Calculated properties

According to DFT-r2SCAN, orthorhombic LaSnS₃ (lanthanum tin sulfide) (#62) has a σ_abs/V for a small spherical nanoparticle in water at λ = 400–700 nm of 8.4 μm²/μm³ and a σ_abs/V for a small spherical nanoparticle in water at λ = 700–1350 nm of 4.8 μm²/μm³.
According to r²SCAN+rVV10, hexagonal CsMo₃Se₃ (cesium molybdenum selenide) (#176) has a σ_abs/V for a small spherical nanoparticle in water at λ = 400–700 nm of 5.6 μm²/μm³ and a σ_abs/V for a small spherical nanoparticle in water at λ = 700–1350 nm of 1.0 μm²/μm³.
At the DFT-r2SCAN level, orthorhombic BaPtZn₄ intermetallic (#51) shows a σ_abs/V for a small spherical nanoparticle in water at λ = 400–700 nm of 24 μm²/μm³ and a σ_abs/V for a small spherical nanoparticle in water at λ = 700–1350 nm of 5.0 μm²/μm³.
At the DFT-r2SCAN level, tetragonal Mn₂Fe₂IrPtAl₂ (#115) shows a σ_abs/V for a small spherical nanoparticle in water at λ = 400–700 nm of 13 μm²/μm³ and a σ_abs/V for a small spherical nanoparticle in water at λ = 700–1350 nm of 4.4 μm²/μm³.
At the DFT-r2SCAN level, Mg2Pt8Sb (P4/mmm) shows a σ_abs/V for a small spherical nanoparticle in water at λ = 400–700 nm of 12 μm²/μm³ and a σ_abs/V for a small spherical nanoparticle in water at λ = 700–1350 nm of 2.9 μm²/μm³.
At the DFT-r2SCAN level, Ag5ZnGa2 (Pbam) shows a σ_abs/V for a small spherical nanoparticle in water at λ = 400–700 nm of 19 μm²/μm³ and a σ_abs/V for a small spherical nanoparticle in water at λ = 700–1350 nm of 1.3 μm²/μm³.
At the DFT-r2SCAN level, tetragonal Ta₅W₄Ir intermetallic (#123) shows a σ_abs/V for a small spherical nanoparticle in water at λ = 400–700 nm of 14 μm²/μm³ and a σ_abs/V for a small spherical nanoparticle in water at λ = 700–1350 nm of 3.8 μm²/μm³.
According to DFT-r2SCAN, orthorhombic Sr₃Pt₄Ga₄ intermetallic (#71) has a σ_abs/V for a small spherical nanoparticle in water at λ = 400–700 nm of 26 μm²/μm³ and a σ_abs/V for a small spherical nanoparticle in water at λ = 700–1350 nm of 7.4 μm²/μm³.
At the r²SCAN+rVV10 level, rhombohedral IrPdBi₆ intermetallic (#148) shows a σ_abs/V for a small spherical nanoparticle in water at λ = 400–700 nm of 13 μm²/μm³ and a σ_abs/V for a small spherical nanoparticle in water at λ = 700–1350 nm of 2.8 μm²/μm³.
At the DFT-r2SCAN level, orthorhombic CaAlSn intermetallic (#62) shows a σ_abs/V for a small spherical nanoparticle in water at λ = 400–700 nm of 12 μm²/μm³ and a σ_abs/V for a small spherical nanoparticle in water at λ = 700–1350 nm of 5.2 μm²/μm³.
At the DFT-r2SCAN level, cubic EuZn intermetallic (#221) shows a σ_abs/V for a small spherical nanoparticle in water at λ = 400–700 nm of 22 μm²/μm³ and a σ_abs/V for a small spherical nanoparticle in water at λ = 700–1350 nm of 6.6 μm²/μm³.
According to DFT-r2SCAN, HfSn2 (P6222) has a σ_abs/V for a small spherical nanoparticle in water at λ = 400–700 nm of 12 μm²/μm³ and a σ_abs/V for a small spherical nanoparticle in water at λ = 700–1350 nm of 4.3 μm²/μm³.
At the DFT-r2SCAN level, tetragonal LaAuSi₃ (lanthanum gold silicide) (#107) shows a σ_abs/V for a small spherical nanoparticle in water at λ = 400–700 nm of 10 μm²/μm³ and a σ_abs/V for a small spherical nanoparticle in water at λ = 700–1350 nm of 3.6 μm²/μm³.
According to r²SCAN+rVV10, monoclinic Ba₃Au₄As₄ (barium gold arsenide) (#12) has a σ_abs/V for a small spherical nanoparticle in water at λ = 400–700 nm of 16 μm²/μm³ and a σ_abs/V for a small spherical nanoparticle in water at λ = 700–1350 nm of 4.4 μm²/μm³.
According to DFT-r2SCAN, tetragonal Pd₂CuGa intermetallic (#139) has a σ_abs/V for a small spherical nanoparticle in water at λ = 400–700 nm of 23 μm²/μm³ and a σ_abs/V for a small spherical nanoparticle in water at λ = 700–1350 nm of 5.7 μm²/μm³.
At the DFT-r2SCAN level, tetragonal Ba₂PdPt₄Sb₃ (barium palladium platinum antimonide) (#115) shows a σ_abs/V for a small spherical nanoparticle in water at λ = 400–700 nm of 21 μm²/μm³ and a σ_abs/V for a small spherical nanoparticle in water at λ = 700–1350 nm of 8.6 μm²/μm³.
According to DFT-r2SCAN, Co2PtSi4 (R-3m) has a σ_abs/V for a small spherical nanoparticle in water at λ = 400–700 nm of 18 μm²/μm³ and a σ_abs/V for a small spherical nanoparticle in water at λ = 700–1350 nm of 6.6 μm²/μm³.
At the DFT-r2SCAN level, orthorhombic SrNiIn₂ intermetallic (#63) shows a σ_abs/V for a small spherical nanoparticle in water at λ = 400–700 nm of 29 μm²/μm³ and a σ_abs/V for a small spherical nanoparticle in water at λ = 700–1350 nm of 5.6 μm²/μm³.
According to DFT-r2SCAN, MgPtZn (Cmcm) has a σ_abs/V for a small spherical nanoparticle in water at λ = 400–700 nm of 25 μm²/μm³ and a σ_abs/V for a small spherical nanoparticle in water at λ = 700–1350 nm of 3.7 μm²/μm³.
According to DFT-r2SCAN, L12 TaIr₃ has a σ_abs/V for a small spherical nanoparticle in water at λ = 400–700 nm of 5.4 μm²/μm³ and a σ_abs/V for a small spherical nanoparticle in water at λ = 700–1350 nm of 3.7 μm²/μm³.
According to DFT-r2SCAN, hexagonal LaRh₃B₂ (lanthanum rhodium boride) (#191) has a σ_abs/V for a small spherical nanoparticle in water at λ = 400–700 nm of 16 μm²/μm³ and a σ_abs/V for a small spherical nanoparticle in water at λ = 700–1350 nm of 4.7 μm²/μm³.
At the DFT-r2SCAN level, cubic Mg₃Ir₂Si (magnesium iridium silicide) (#227) shows a σ_abs/V for a small spherical nanoparticle in water at λ = 400–700 nm of 12 μm²/μm³ and a σ_abs/V for a small spherical nanoparticle in water at λ = 700–1350 nm of 5.7 μm²/μm³.
According to DFT-r2SCAN, cubic ScMgCu₄ intermetallic (#216) has a σ_abs/V for a small spherical nanoparticle in water at λ = 400–700 nm of 19 μm²/μm³ and a σ_abs/V for a small spherical nanoparticle in water at λ = 700–1350 nm of 3.7 μm²/μm³.
At the DFT-r2SCAN level, orthorhombic BaNi₂As₄ (barium nickel arsenide) (#71) shows a σ_abs/V for a small spherical nanoparticle in water at λ = 400–700 nm of 19 μm²/μm³ and a σ_abs/V for a small spherical nanoparticle in water at λ = 700–1350 nm of 5.4 μm²/μm³.
According to DFT-r2SCAN, NbRuB (Pmma) has a σ_abs/V for a small spherical nanoparticle in water at λ = 400–700 nm of 7.6 μm²/μm³ and a σ_abs/V for a small spherical nanoparticle in water at λ = 700–1350 nm of 2.8 μm²/μm³.
At the DFT-r2SCAN level, monoclinic Ti₂W₃Si₄ (titanium tungsten silicide) (#14) shows a σ_abs/V for a small spherical nanoparticle in water at λ = 400–700 nm of 17 μm²/μm³ and a σ_abs/V for a small spherical nanoparticle in water at λ = 700–1350 nm of 5.3 μm²/μm³.
According to DFT-r2SCAN, monoclinic BaCuZn₄ intermetallic (#12) has a σ_abs/V for a small spherical nanoparticle in water at λ = 400–700 nm of 16 μm²/μm³ and a σ_abs/V for a small spherical nanoparticle in water at λ = 700–1350 nm of 4.5 μm²/μm³.
According to DFT-r2SCAN, orthorhombic HfSi (hafnium silicide) (#63) has a σ_abs/V for a small spherical nanoparticle in water at λ = 400–700 nm of 14 μm²/μm³ and a σ_abs/V for a small spherical nanoparticle in water at λ = 700–1350 nm of 5.3 μm²/μm³.
At the r²SCAN+rVV10 level, NbTe3 (Cmcm) shows a σ_abs/V for a small spherical nanoparticle in water at λ = 400–700 nm of 10 μm²/μm³ and a σ_abs/V for a small spherical nanoparticle in water at λ = 700–1350 nm of 5.3 μm²/μm³.
At the DFT-r2SCAN level, Sr2Ga2Sn3 (Cmcm) shows a σ_abs/V for a small spherical nanoparticle in water at λ = 400–700 nm of 16 μm²/μm³ and a σ_abs/V for a small spherical nanoparticle in water at λ = 700–1350 nm of 5.5 μm²/μm³.
At the DFT-r2SCAN level, VCrIrPt (Pmmm) shows a σ_abs/V for a small spherical nanoparticle in water at λ = 400–700 nm of 7.3 μm²/μm³ and a σ_abs/V for a small spherical nanoparticle in water at λ = 700–1350 nm of 3.7 μm²/μm³.
According to r²SCAN+rVV10, triclinic Ag₂PSe₅ (#1) has a σ_abs/V for a small spherical nanoparticle in water at λ = 400–700 nm of 9.1 μm²/μm³ and a σ_abs/V for a small spherical nanoparticle in water at λ = 700–1350 nm of 6.9 μm²/μm³.